First-principles data

tin phosphide (SnP) (P6<sub>3</sub>/mmc, #194), compare: mixture by DFT (PBE) -> DFT-PBE atomic volume 29.61 Å³/atom, ΔE<sub>f</sub> (PBE) 0.040 eV/atom